Hf4PtAu2Si (space group Amm2, No. 38)
functional: DFT-HSE06
computed band-gap energy: 0.00 eV

gallium trifluoride (space group P6322, No. 182)
functional: r2SCAN+U
computed band-gap energy: 6.02 eV
experimental value: GaF3 (rhombohedral, R-3c): band gap = 9.6 eV